Q: What does r2SCAN+rVV10 give for La3PtSb (Pnma, orthorhombic)?
A: The states at the Fermi level is 0.68 per eV per atom.

Task: estimate the r²SCAN result for Mn3Sn2Ge (P6/mmm, hexagonal).
Answer: interband ε2 (0.5 eV) 23, interband ε2 (0.75 eV) 29, interband ε2 (1 eV) 24, interband ε2 (1.25 eV) 23, interband ε2 (1.5 eV) 22 and interband ε2 (2 eV) 21

Task: estimate the r²SCAN result for AuCdSb (F-43m, cubic).
Answer: states at Fermi level with spin-orbit coupling 0.25 per eV per atom

Q: What does r2SCAN+U+rVV10 give for Cs3MnBr7 (P4/mbm, tetragonal)?
A: The Curie temperature is 32 K, the mean field temperature is 75 K, the Curie Weiss temperature is 75 K and the magnon bandwidth is 26 meV.

Task: estimate the r2SCAN+U result for Ni2VO3(PO4) (Cm, monoclinic).
Answer: bulk modulus 136 GPa

Task: estimate the r2SCAN+rVV10 shifted to the HSE06 gap result for SmSI (R-3m, rhombohedral).
Answer: refractive index at long wavelengths 2.25, electronic permittivity 5.07, refractive index at 589 nm 2.36, birefringence at long wavelengths 0.051, birefringence at 589 nm 0.063 and Abbe number 16

Q: What does r2SCAN+rVV10 give for Na3PuBr7 (Cm)?
A: The hole mass (along [101]) is 0.96 m_e and the hole mass (along b) is 30 m_e.

Task: estimate the r²SCAN result for the 121Sb Mössbauer parameters of CmMnSbO (P4/nmm, tetragonal).
Answer: isomer shift against InSb (Sb) 1.23 mm/s, quadrupole coupling (Sb) 1.30 mm/s, field gradient Vzz (Sb) -2.96 ×10²¹ V/m² and field gradient's asymmetry (Sb) 0.12